Simulation summary

* transition state 2 of the aqueous-phase WO2(OH)-OWO2OH + H2SO4 reaction (W–O scission, cluster model of WO3), 3 further explicit waters, etchant at 1 mol/L, its parts already together, a path on which the metal first binds the new group; at this point: W-O forms: ωB97M-V/SMD//B3LYP-D4 Wiberg index of the scissile W–O bond to the leaving group 0.94, W-O Wiberg bond order (forming bond) 0.06